Computed values

GGA-PBEsol run on Er-doped polar orthorhombic Hf0.5Zr0.5O2 (Pca2₁) with Er on 6.25% of cation sites and charge-compensating vacancies on 1.56% of O sites, (001) film at -2% biaxial strain, one quasi-random Hf15Zr15Er2O63 cell, lowest unconstrained path found for polarization reversal in 32 formula units (remark: not checked against measurements; the path passes a structure below both polar states) finished: switching barrier E_b = 27.3 meV per formula unit
r2SCAN+rVV10 run on Ru(0001) + 1/4 ML O (hcp hollows, 2×2), band of the rock of CH3 bonded to Ru (the higher in wavenumber of 2 such; one mode per cell) at the reacting site after the step InMe3 → InMe2* + Me*, 1.0 nm² cell (remark: such values missed their lab check in r2SCAN+rVV10; the product may have lower forms) finished: band position (harmonic approximation) = 685 cm⁻¹, harmonic vibrational frequency upon H-to-D isotopic substitution = 503 cm⁻¹
RPBE on rescaled r2SCAN geometries run on Pt2Al3 [P-3m1], isolated 0.44 nm thick (10-10) slab, 4 atomic layers, both faces Al-terminated, 300 K, current along [0001] (remark: not checked against measurements) finished: width-normalized ballistic conductance = 0.793 G₀/nm, ballistic conductance per unit area = 0.139 ×10¹⁵ S/m², per-area ballistic conductance ratio (G/A)/(G/A)_bulk = 0.430, σ/σ_bulk in the constant relaxation time approximation with τ = τ_bulk = 0.203
transition-state theory on RPBE//r2SCAN+rVV10 run on α-cristobalite SiO2(101) slab with 4.9 single Si–OH groups per square nanometer of surface, reaction B-O-H* + SiCl4 → B-O-SiCl3* + HCl (next cycle's ligand exchange; following O-H* + BCl3 → O-BCl2* + HCl and then O-BCl2* + H2O → O-BCl(OH)* + HCl and then O-BCl(OH)* + H2O → O-B(OH)2* + HCl; the grafted B is bonded to one O of the surface), 1.63 nm² cell (remark: r2SCAN+rVV10 missed its lab check on barriers) finished: log10 of the number of barrier crossings per second per free site from the gas at 1 Torr and 100 °C = -18.2, log10 of the number of barrier crossings per second per free site from the gas at 1 Torr and 200 °C = -14.1, log10 of the number of barrier crossings per second per free site from the gas at 1 Torr and 300 °C = -11.5, log10 of the number of barrier crossings per second per free site from the gas at 1 Torr and 400 °C = -9.6
r2SCAN meta-GGA run on cassiterite (SnO2), vacant tin site (VSn), net spin 1 μB at charge -1 and 2 μB at charge -2, in a metastable form at charge -1 (remark: may be a broken-symmetry spin state; one charge is never the lowest (negative U)) finished: total mass-weighted distortion ΔQ (-1/-2) = 1.00 amu^½ Å, largest single-atom relaxation between charge states -1 and -2 = 0.05 Å
rev-vdW-DF2 run on elementary step (CH3C5H4)* + O* → cyclo[C(CH2)CHCHCHCH]* + OH* on the Rh(100) surface finished: C-H separation at the saddle point for the dissociating bond = 1.44 Å, H–O distance in the transition state, forming bond = 1.43 Å, ν‡ (magnitude of the imaginary frequency, fixed slab) = 1336 cm⁻¹, net Bader charge of the adsorbate at the transition state = -0.76 e, zero-point vibrational energy correction to the forward reaction barrier = -0.13 eV
HSE06 ΔSCF on r2SCAN geometries run on a-In2O3, In atom (neighbours O at 2.06, 2.08 and 2.14 Å; H at 1.82 Å; nearest metal In at 3.33 Å; 1.82 Å from the defect) at an O vacancy holding two H (charge 0; as two H on metals; the missing O was bonded to 3 In; nearest metals In at 2.2 Å, In at 2.3 Å, In at 2.4 Å, In at 3.2 Å and In at 3.2 Å) (remark: not checked against measurements; a learned potential made the glass) finished: In 3d core-level binding energy shift relative to the In average in the defect-free film = 0.22 eV
r2SCAN molecular dynamics run on fluorinated m-ZrO2 (001) bearing 7.5 bridge-bonded F per nm², recoil ejection of Zr from the surface, kick along the outward normal to the Zr atom, which has 4 Zr-O and 2 Zr-F bonds to the surface and lies 1.14 Å below the highest atom, 1.07 nm² cell at 0 K, one trajectory after a recoil of 13.94 eV, the departing fragment being the kicked atoms with any ligands that hung on them, less any that have broken away finished: fragment rise at 141.26 fs = 3.50 Å, fragment rise at 186.18 fs = 4.01 Å, fragment rise at 235.54 fs = 4.52 Å
DD-r2SCAN run on ordered Hf0.5Zr0.5O2 [Pc], hydrogen–carbon complex (H_{i}–C_{O}), on the O site with 2 Hf + 2 Zr neighbours at a mean 2.19 Å, net spin 1 μB at charge -2 and 0 μB at charge -3, in a metastable form at charge -2 (remark: one charge is never the lowest (negative U); such values missed their lab check) finished: reorganisation energy λ for q = -2, starting at the q = -3 equilibrium geometry = 0.98 eV, S (q = -2, from the q = -3 geometry) = 25, ħω_eff, charge state q = -2, along the -2/-3 configuration coordinate = 32 meV, reorganisation energy λ for q = -3, starting at the q = -2 equilibrium geometry = 1.01 eV, S (q = -3, from the q = -2 geometry) = 25, ħω_eff, charge state q = -3, along the -2/-3 configuration coordinate = 33 meV
RPBE//rev-vdW-DF2 run on CpH(ads) → Cp(ads) + H(ads) on Cu(111) finished: E_TS relative to the gas-phase reactant = 1.40 eV
r2SCAN ΔSCF on r2SCAN+rVV10 geometries run on hydroxylated monoclinic HfO2(-111), with 2.3 terminal OH, 2.3 bridging OH and 2.3 H2O per nm², surface Hf atom (bonded to 6 O, and to N of the adsorbate; 1.9 Å below the adsorbate-free surface's top heavy atom) beside the adsorbed product of the step O-H* + SiH(NMe2)3 → O-SiH(NMe2)2* + HNMe2, coverage 0.76 per nm² (remark: its lab check passed, but had no case like this; the product may have lower forms; less sure for a transition metal in a compound) finished: Hf 4f7/2 BE shift from the substrate signal = 0.18 eV, initial-state component of the Hf 4f7/2 binding energy shift with respect to the substrate line = 0.16 eV, relaxation contribution to the Hf 4f7/2 chemical shift with respect to the substrate peak = 0.02 eV
G0W0@ωB97X-D3(BJ)//ωB97X-D3(BJ) run on gaseous AuF3, name: gold trifluoride (remark: not checked against measurements) finished: binding energy of the occupied level numbered 1 from the HOMO, degenerate sets counted once = 13.0 eV, binding energy of the occupied level numbered 2 from the HOMO, degenerate sets counted once = 14.1 eV, binding energy of the occupied level numbered 3 from the HOMO, degenerate sets counted once = 14.2 eV, binding energy of the occupied level numbered 4 from the HOMO, degenerate sets counted once = 14.7 eV, binding energy of the occupied level numbered 5 from the HOMO, degenerate sets counted once = 14.9 eV, binding energy of the occupied level numbered 6 from the HOMO, degenerate sets counted once = 15.3 eV
DD-r2SCAN run on beta-Si3N4 [P63/m], B on Si's site next to a vacancy of N, on the N site with 3 Si neighbours at a mean 1.73 Å, net spin 1 μB at charge +1 and 0 μB at charge 0 (remark: one charge is never the lowest (negative U)) finished: (1+/0) donor level above the valence band = 1.42 eV, (1+/0) donor level below the conduction band = 5.53 eV
RPBE//rev-vdW-DF2 run on SiH3CH3 adsorbed on the Mo-precovered (19.4 nm⁻²), Si-terminated (112) surface of tetragonal MoSi2, 1.24 nm² cell (remark: the same calculation in rev-vdW-DF2 missed its lab check on clean surfaces; an adsorbed state may be short-lived; it may split as it lands; it binds differently on the clean surface) finished: shift in adsorption energy vs. the clean surface (positive if weaker) = -1.63 eV
HSE06 + transition-state theory with a kT/h prefactor run on oxygen vacancy (V_O) in the vicinity of the HfO2/GaN(0001) interface, 3.0 Å into the amorphous HfO2 from interface 1, the Ga face, (0001), of GaN against HfO2, total charge +1, reaction: H in the O vacancy → the vacancy + H on a nearby anion (remark: one path at one site in one model; not checked against measurements) finished: order of magnitude, log10(k/s⁻¹), of the forward rate with zero-point vibrational energy correction at 125 °C = -24.7, order of magnitude, log10(k/s⁻¹), of the forward rate with zero-point vibrational energy correction at 400 °C = -9.1
GGA-PBEsol run on InP [P6_3mc], wurtzite structure, in tension along [0001], other stresses relaxed (remark: the same calculation in r2SCAN missed its lab check) finished: ideal tensile strength (ITS, first local maximum in true stress) = 12.6 GPa
r2SCAN meta-GGA run on cubic diamond (C), substitutional magnesium (MgC), net spin 3 μB at charge +1 and 2 μB at charge 0 (remark: such values missed their lab check) finished: reorganisation energy λ for q = +1, starting at the q = 0 equilibrium geometry = 0.12 eV, S (q = +1, from the q = 0 geometry) = 1.3, ħω_eff, charge state q = +1, along the +1/0 configuration coordinate = 93 meV, reorganisation energy λ for q = 0, starting at the q = +1 equilibrium geometry = 0.04 eV, S (q = 0, from the q = +1 geometry) = 0.42, ħω_eff, charge state q = 0, along the +1/0 configuration coordinate = 89 meV
HSE06 ΔSCF on r2SCAN+rVV10 geometries run on hydroxylated α-Al2O3 (0001) facet with bridge-bonded OH at a surface concentration of 15.3/nm², C atom (bonded to 3 H and O; one of 3 alike) of intact adsorbed Al(OMe)3, coverage 0.73 per nm² (remark: not checked against measurements) finished: core-level C 1s binding-energy shift (relative to C bonded to 3 H and O in gaseous Al(OMe)3) = -1.19 eV
RPBE on r2SCAN+rVV10 geometries run on capacitor stack at 0 V (film: wurtzite Al0.67Sc0.33N (0001), both electrodes: Ru (0001)), 8 cation planes thick, ordered alloy with zigzag chains of the rarer cation, hcp Ru strained to fit the film, abrupt single-domain model, with 1 N added for each outermost cation at its top interface, polarized toward the top interface (remark: the same calculation in HSE06 missed its lab check) finished: electron SBH at the interface on the tail side of the polarization vector = 1.35 eV, electron injection barrier at the electrode to which the polarization points = 1.75 eV, hole injection barrier at the electrode from which the polarization points away = 1.69 eV, hole Schottky barrier height with polarization pointing toward the interface = 1.29 eV
HSE06 on r2SCAN geometries run on amorphous InGaZnO4 quenched at 270 K/ps, Zn atom (neighbours O at 1.86, 1.95 and 2.10 Å; H at 1.69 Å; nearest metal Zn at 2.70 Å; 1.69 Å from the defect) at an O vacancy holding one H (charge 0; as H on metal; the missing O was bonded to 1 In and 3 Zn; nearest metals Zn at 1.9 Å, Zn at 2.1 Å, Zn at 2.3 Å, In at 2.5 Å and Ga at 3.7 Å) (remark: not checked against measurements; a learned potential made the glass; the structure isn't a minimum in HSE06; the isotropic part lacks core polarization; this form is never the stable one in HSE06) finished: contact hyperfine coupling to the Zn-67 nucleus = 14.5 MHz, smallest-magnitude principal component of the zinc-67 hyperfine interaction = 13.5 MHz, zinc-67 principal hyperfine parameter A of intermediate magnitude = 13.7 MHz, largest-magnitude principal value of the ⁶⁷Zn hyperfine tensor = 16.4 MHz
HSE06 (partly with r2SCAN force constants) + T-matrix and Boltzmann transport run on corundum-type Ga2O3, substitutional chromium impurity at the gallium site (CrGa), neutral, 3 unpaired electrons, 1e20 defects/cm³, averaged over directions (remark: the same calculation in r2SCAN missed its lab check; leaves out scattering by the defect's spin or reorientation) finished: lattice thermal conductivity κ_L at 300 K in the mass-only approximation for defect scattering = 14.6 W m-1 K-1, lattice thermal conductivity κ_L at 300 K including only the force-constant perturbation of the defect = 14.5 W m-1 K-1
HSE06 on r2SCAN geometries run on ZnS [F-43m], phosphorus on the sulfur sublattice at the Zn-core 30° Shockley partial dislocation, Burgers vector 1/6⟨112⟩, line along ⟨110⟩, glide plane (111), core structure: glide set, unreconstructed, one defect per 15.2 Å of line (remark: not checked against measurements) finished: thermodynamically stable defect charge state at the core, midgap Fermi level = -1 e, equilibrium charge state q in the bulk for E_F = E_VBM + E_g/2 = -1 e, +1/0 charge-state transition energy in the bulk crystal, away from the dislocation, referenced to the bulk valence band edge = 0.04 eV, 0/-1 charge-state transition energy in the bulk crystal, away from the dislocation, referenced to the bulk valence band edge = 0.80 eV
r2SCAN+rVV10 on r2SCAN geometries run on HfB2 [P6/mmm], cleavage fracture on (0001) planes, AlB2-type structure, cut between atomic planes 1.74 Å apart, with B outermost on one side and Hf on the other (remark: not checked against measurements; r2SCAN probably overstates the clean faces' magnetism) finished: ideal work of separation to form two surfaces relaxed with (1×1) periodicity = 8.85 J/m^2, ideal work of separation W_sep to create two unrelaxed surfaces = 9.06 J/m^2, peak cohesive stress in unrelaxed cleavage, approximated by the stress at r2SCAN's peak-stress opening = 53.4 GPa
r2SCAN+rVV10 run on perovskite BaTiO3:La,Al (4 La_Ba + 4 Al_Ti per 8 f.u.), one quasi-random cell, stress-free, space group Cc (remark: not checked against measurements) finished: O weight at the valence band maximum (VBM) = 0.97, normalised weight w_Ti at the conduction band edge = 0.89, normalised weight w_O at the conduction band edge = 0.08
r2SCAN meta-GGA run on OsSi [Pm-3m], isolated 1.25 nm thick (110) slab, 6 atomic layers, 300 K, current along [001] (remark: not checked against measurements) finished: width-normalized ballistic conductance = 11.2 G₀/nm, ballistic conductance per unit area = 0.695 ×10¹⁵ S/m², per-area ballistic conductance ratio (G/A)/(G/A)_bulk = 1.60, σ/σ_bulk in the constant relaxation time approximation with τ = τ_bulk = 0.990
ωB97M-V with measured sublimation enthalpies and rev-vdW-DF2's formation energy of the solid run on reaction 2 Ni(PF3)4(g) + 3/2 [AlCl3]2(g) + 9/2 H2(g) → Ni2Al3(s) + 8 PF3(g) + 9 HCl(g) (remark: this method missed its lab check) finished: enthalpy of reaction at 298 K = 10.40 eV
r2SCAN+rVV10 run on an antiparallel bilayer of CdI2-type ZnBr2 on GaSe in AbbA CbA stacking, sites lettered from the bottom, anions in capitals, strained to a common lattice (remark: not checked against measurements) finished: sliding energy relative to the AbbA BaC registry = 1.01 meV per unit cell, d_int (distance between the layers' facing atomic planes) = 3.307 Å, electrostatic potential of the top vacuum region relative to the bottom one = 84.4 mV, wavenumber of the rigid-layer breathing mode = 25.6 cm⁻¹, interlayer charge transfer (electrons moved from the lower to the upper layer) = -2.13 ×10¹² cm⁻²
r2SCAN meta-GGA run on Nd-doped polar orthorhombic ZrO2 (Pca2₁) with Nd on 6.25% of cation sites and charge-compensating vacancies on 1.56% of O sites, (111) film at +2% biaxial strain, one quasi-random Zr30Nd2O63 cell, uniform polarization reversal through the tetragonal structure (remark: not checked against measurements; probably an upper bound; the tetragonal structure is distorted) finished: switching barrier E_b = 25.7 meV per formula unit
HSE06//r2SCAN+rVV10 run on initially bare Si(111), with adatoms and rest atoms (2×2), after adsorbing 3.9 Cl per nm², 1.53 nm² cell (remark: r2SCAN+rVV10 missed its lab check on level shifts) finished: ΔE_vac vs. the unmodified surface (referenced to the potential deep in the slab) = 0.59 eV
r2SCAN+rVV10 run on wurtzite GaN alloyed with Ca and Ge at 12.5% and 12.5% of the cation sites, respectively, stress-free, one quasi-random Ga36Ca6Ge6N48 cell finished: effective coordination number around Ga = 3.9, average first-shell bond length of Ga = 1.948 Å, effective coordination number around Ge = 3.9, average first-shell bond length of Ge = 1.886 Å, effective coordination number around Ca = 4.0, average first-shell bond length of Ca = 2.248 Å
DFT-LDA run on cation–anion codoped Pca2₁ Hf0.5Zr0.5O2 (Sc on 6.25% of cation sites, Cl on 3.12% of anion sites), stress-free, one quasi-random Hf15Zr15Sc2O62Cl2 cell, uniform polarization reversal through the tetragonal structure (remark: the same calculation in r2SCAN+rVV10 missed its lab check; the tetragonal structure is distorted; real films switch at far lower fields) finished: forward-switching intrinsic E_c, from the steepest gradient of the energy–polarization path = 19.5 MV/cm, homogeneous-switching coercive field from the path's steepest slope, backward = 16.1 MV/cm
r2SCAN+rVV10 run on H/Ge(111) at a coverage of one H on every top-layer Ge atom, etch step Cl2(g) → Cl (on a further Ge) + Cl (on the site's neighbour Ge), with the surface's Ge-Ge and Ge-Ge parted, and Ge-H formed (the first reaction of Cl2 near the Ge-Ge back bond of (*Ge)3GeH), 1.25 nm² cell finished: TS bond distance of the Cl–Cl bond cleaved in the reaction = 2.55 Å